DFT results

TaMoN in P4/nmm, Co substituting for Ta, 1 in 8 / HSEsol / net spin moment of the cell: 3.131 μB / largest spin moment on one atom: 2.280 μB
Cs2ScCoBr6 in P-3m1, neutral Br vacancy, 30-atom cell / DFT (PBEsol) / net spin moment of the cell: 5.002 μB / largest spin moment on one atom: 1.861 μB
Zn₃STe₂ in C222, Al-on-Zn substitution (next to 4 Te), 1 out of 12 / DSH (remark: doubtful) / net spin moment of the cell: 0.000 μB / largest spin moment on one atom: 0.000 μB
Ta₃TiO₆ in R3̄, neutral H interstitial, 40 atoms per supercell / DFT (PBEsol) / net spin moment of the cell: 1 μB / largest spin moment on one atom: 0.159 μB
Ga8PAs7 in R3, Ge substituting for Ga (site 2 of 4), 1 in 16 / DFT-LDA (remark: doubtful) / net spin moment of the cell: 0.341 μB / largest spin moment on one atom: 0.025 μB
Al₄In₂N₅As in P3m1, neutral In vacancy defect (site 1 of 2), 48 atoms per supercell / DFT (PBEsol) (remark: doubtful: the moment doesn't fit the electron count, so bands are partly filled on this k-mesh) / net spin moment of the cell: 0.817 μB / largest spin moment on one atom: 0.285 μB
AgIn3As2Te2 in P-4m2, Sn substituting for In (next to 2 As and 2 Te), 1 in 12 / HSE06 hybrid DFT (remark: doubtful) / net spin moment of the cell: 0.997 μB
VS₂N₃Cl₂ in P1̄, neutral N vacancy defect (next to 1 S and 1 V), 32 atoms per supercell / DFT-LDA / net spin moment of the cell: 1 μB / largest spin moment on one atom: 0.698 μB